DFT results

When a neutral Rb vacancy (site 1 of 2) in Rb2CaSnCl6 (space group R3) (30-atom cell) is calculated with GGA-PBEsol, the total spin moment m<sub>s</sub> of the cell is 1 μB and the largest on-site spin moment is 0.299 μB.